| Compound | Case | Theory | Remark | Result |
|---|---|---|---|---|
| isolated Fe⁰–Cd⁰ atom pair | lowest-lying state found, central collision (b = 0), energy in the centre-of-mass frame | scalar-relativistic MP2 | not checked against measurements | minimum internuclear distance at a collision energy of 1 eV 2.094 angstrom; minimum internuclear distance at a collision energy of 3 eV 1.898 angstrom; minimum internuclear distance at a collision energy of 10 eV 1.645 angstrom; minimum internuclear distance at a collision energy of 100 eV 1.082 angstrom; minimum internuclear distance at a collision energy of 300 eV 0.831 angstrom; minimum internuclear distance at a collision energy of 1000 eV 0.609 angstrom |
| substitutional nitrogen impurity (N_O) in amorphous In-Ga-Zn-O of composition In:Ga:Zn = 1:1:2 | O site, first coordination shell in the undefected structure: 2 Ga (1.79, 1.85 Å) + 1 Zn (1.94 Å) | hybrid DFT (HSE06) | a learned potential made the glass; not checked against measurements, and a related check on crystals missed; a single hole may be bound too weakly; one site in one model | (+/0) CTL below the CBM 0.66 eV; (0/−) CTL below the CBM 1.12 eV; (+/0) CTL above the VBM 1.85 eV; (0/−) CTL above the VBM 1.38 eV |
| the gas-phase dissociation NO3 → NO2 + O | parent molecule: the neutral radical of the nitrato ligand | CCSD(T)//ωB97X-D3(BJ) | not checked against measurements | bond strength (BDE, 0 K) 1.97 eV |
| gas-phase reaction [WCl5]2 → 2 WCl5 | - | a collision-limit estimate on CCSD(T)//PBE0-D3(BJ) | not checked against measurements; a ground state's spin is unsure; spin-orbit coupling is treated only roughly | log10 of the upper limit to the high-pressure-limit rate constant (s⁻¹) at 200 °C 11.1; log10 of the upper limit to the high-pressure-limit rate constant (s⁻¹) at 300 °C 12.5 |
| O vacancy near where Al2O3 meets the cation-terminated (001) face of In0.5Ga0.5As | 2.0 Å into the amorphous Al2O3 from interface 1, the upper cation-terminated (001) face of In0.5Ga0.5As against Al2O3, total charge +1, reaction: H in the O vacancy → the vacancy + H on a nearby anion | HISS | one path at one site in one model; the reactants have a lower arrangement; not checked against measurements | forward activation energy 0.72 eV |
| elementary step SiI2OCH(CH2N(CH3)2)(CH3)* → dmap* + SiI2* on NiSi(111) with Ni/Si termination | dmap: 1-dimethylamino-2-propoxide | RPBE//rev-vdW-DF2 | - | transition-state energy relative to the adsorbed reactant 0.70 eV |
| (101)-oriented alpha-cristobalite SiO2 with 4.9 Q3 Si-OH surface sites per nm² | band of the Si-O stretch of OH bonded to Si (mixed with the motion of the slab's own bonds; one mode per cell) at the reacting site after the step O-H* + InMe3 → O-InMe2* + CH4, 1.6 nm² per periodic cell | rev-vdW-DF2 | not checked against measurements; the product may have lower forms | IIR per cell (E ⊥ surface) 38 km/mol |
| Si(100)-(2×1) slab fully H-capped at the dimers, one H per dimer atom | etch step H(g) → H (on its neighbour Ge), with the surface's Si-Ge parted (the first reaction of H• near the Si-Ge back bond of (*Ge)2(*SiH)SiH; Ge in place of two of the site's Si neighbours), 1.18 nm² slab cell | HSE06-D3(BJ)//r2SCAN+rVV10 with a CCSD(T) cluster correction | not checked against measurements | ΔE_rxn (separated reactants → product) -0.75 eV |
| EI fragmentation TiH + e⁻ → H⁺ + Ti + 2e⁻ in the gas phase | - | r2SCAN-D4//ωB97X-D3(BJ) | not checked against measurements; a ground state's spin is unsure | thermodynamic energy threshold E_thr at 0 K 16.59 eV |
| gas-phase dissociative ionization e⁻ + MoMeF3 → MoF3⁺ + CH3 + 2 e⁻ | - | CCSD(T)//ωB97X-D3(BJ) | not checked against measurements | thermodynamic energy threshold E_thr at 0 K 11.80 eV |
| amorphous In-Ga mixed oxide with a molar In-to-Ga ratio of 1:1 | O atom (neighbours Ga at 1.84 Å (which has 4 O), In at 2.03 Å (5 O), In at 2.21 Å (6 O)), defect-free, quenched sample 2, rearranged to a lower-energy structure, broadened by 1 eV, energy axis aligned to the experimental ZnO peak | LAK with a full core hole on r2SCAN geometries | not checked against measurements; a learned potential made the glass | σ_peak (O K-edge absorption, 1st of 2 peaks) 1.07 Mb; absolute height of the 2nd of 2 peaks in the oxygen K-edge absorption spectrum 0.41 Mb |
| dissociation of SiH2F2* into SiHF2* and H* on Si-terminated hexagonal MoSi2(10-11) | - | RPBE//rev-vdW-DF2 | not checked against measurements; the surface itself rearranges; a pose with a barely broken bond is lower | energy of reaction with all species adsorbed separately -0.27 eV |
| the aqueous cleavage of the Ti-N bond of Ti(OH)3-NHTi(OH)3 (a cluster model of the oxidised surface of a nitride of Ti) by HF | 3 further explicit waters, etchant at 1 mol/L, a path on which the metal first binds the new group | ωB97M-V/SMD//B3LYP-D4 | this method missed its lab check; the change with temperature is unreliable; the metal has fewer neighbors than in many solids, so may react far more easily than its film; the metal may hold too few waters; ωB97M-V's barriers on metals are below measured ones; forms with a further bridge, which can be much lower, were left out | free energy of activation ΔG_act (80 °C, max. rise from reactants or any prior minimum) 21.2 kJ mol⁻¹; common logarithm of the transition-state theory (TST) rate per bond per second in 1 molar etchant at 80 °C 9.7 |
| an isolated pair of neutral Mn and Pb atoms | lowest electronic state found, the interaction energy over the bare nuclei's repulsion | scalar-relativistic r2SCAN | not checked against measurements | screening function χ at an internuclear separation of 0.8 Å 0.0128; screening function χ at an internuclear separation of 0.9 Å 0.00899 |
| amorphous In-Zn mixed oxide with a molar In-to-Zn ratio of 1:1 | O atom (bonded to 3 In and 1 Zn; 2.61 Å from the defect) at an O vacancy (charge +2; the missing O was bonded to 2 In and 2 Zn; nearest metals Zn at 2.3 Å, In at 2.5 Å, In at 2.7 Å, Zn at 3.1 Å and Zn at 3.2 Å) | LAK on r2SCAN geometries | such values missed their lab check; a learned potential made the glass | C_Q(¹⁷O) 2.24 MHz |
| isolated Ge⁰–As⁰ atom pair | lowest-energy state found, classical scattering from the repulsive branch, as a function of c.m. collision energy | scalar-relativistic r2SCAN | not checked against measurements | momentum-transfer cross section at 100 eV 3.79 Å²; momentum-transfer cross section at 300 eV 2.38 Å²; momentum-transfer cross section at 1000 eV 1.35 Å²; momentum-transfer cross section at 3000 eV 0.694 Å² |